1. TiScN2 [P3m1, no. 156]: AM05 density of states within about 0.4 eV of the Fermi level 0.271 states/eV per atom
2. PdPtSi2 [Pmn2_1, no. 31], biaxially strained by +1.6% in the (001) plane: r2SCAN+rVV10 density of states within about 0.2 eV of the Fermi level 0.213 states/eV per atom